{"formula": "orthorhombic InAlGa2SbAs3", "sg": "Pmm2", "xc": "DFT (r2SCAN)", "energy of mixing from InAl3SbAs3 and InGa3SbAs3 in the Pmm2 structure [meV/atom]": 10.37}